First-principles data

At the RPBE level, interstitial B at the Σ7 (321)[-111] symmetric tilt grain boundary in CsCl-type NiAl (1.09 solute atoms/nm²) (remark: not checked against measurements) shows a segregation energy from the same sort of site in bulk NiAl (negative if bound) (most stable site) of -2.40 eV.